First-principles data

Crystal, Space group, System, Method, Remark, Result
cubic Y₂O₃, -, "Zn on the Y site (ZnY), charge +1, spin 1, on the Y site with 6 O at a mean 2.28 Å, about C2 symmetry, nucleus: O with 1 Zn at 2.17 Å and 3 Y at 2.32 to 2.38 Å, 2.94 Å from the atom with the most spin, mean of 2 alike", HSE, "a lower, rearranged state exists", isotropic hyperfine parameter a for ¹⁷O -5.16 MHz; ¹⁷O anisotropic hfi parameter (A∥ − a)/2 3.35 MHz; ¹⁷O C_Q -3.61 MHz; η 0.10; integrated spin magnetization in the atom's Voronoi volume 0.076 electrons; site-projected net spin of s character (PAW sphere) 0.002 electrons
α-Al2O3, R-3c, "Tc on Al's site, charge +2, spin 1, about C1 symmetry, nucleus: O with 3 Al at 1.88 to 2.04 Å and 1 Tc at 1.93 Å, 1.93 Å from the atom with the most spin", HSE, -, p-orbital spin population in the atom's PAW sphere 0.083 electrons
octafluorocyclobutane adsorbed on bare AlN(10-10), -, "coverage 1.08 per nm², intact", ωB97M-V//r2SCAN+rVV10, not checked against measurements, adsorption energy (negative if bound) -0.65 eV
zinc-blende CdTe, -, "Mo on the Cd site (MoCd), net spin 3 μB at charge +1 and 4 μB at charge 0", HISS, this method missed its lab check, (+/0) charge transition level above the VBM 0.84 eV; (+/0) charge transition level below the CBM 1.01 eV
4H-SiC, -, "Ge-B pair (GeSi–BC), 4H polytype, charge +1, spin 1, on the hexagonal site of Si and the quasi-cubic site of C, about C1 symmetry, nucleus: Si with 3 C at 1.87 to 1.89 Å and 1 B at 1.99 Å, 1.99 Å from the atom with the most spin", HSE, the ground state is unsure; the isotropic part lacks core polarization, isotropic hyperfine constant a(²⁹Si) 7.79 MHz; b(²⁹Si) (A∥ = a + 2b) -9.16 MHz
tetragonal SrTiO3, I4/mcm, "Co on Ti's site, charge 0, spin 1/2, about C1 symmetry, nucleus: Ti with 6 O at 1.89 to 2.04 Å, 3.89 Å from the atom with the most spin", PBEsol on HSE06 geometries, hardly checked against measurements for such a metal; some of the distortion may be the host's own, ⁴⁷Ti isotropic hyperfine coupling constant 0.40 MHz; dipolar hyperfine constant T for ⁴⁷Ti (A∥ = a_iso + 2T) 0.16 MHz
(V_O + N) complex near the interface of an amorphous Al₂O₃ layer on ZnO(112̄0), -, 0.5 Å into the amorphous Al2O3 from interface 1, HISS, one site in one model; the same calculation in HSE06 missed its lab check, (0/-1) charge transition level above the VBM of ZnO 2.68 eV
clean Au(100) surface after uptake of 5.9 S atoms/nm², -, "reaction 1/2 S2(g) → S(surface), 1.34 nm² cell", r2SCAN+rVV10, "this method missed its lab check; a rebuilt layer, which a real surface needn't reach", "avg. reaction energy, zero to current coverage -1.27 eV; average reaction energy from 3.0 per nm² to this coverage -1.01 eV"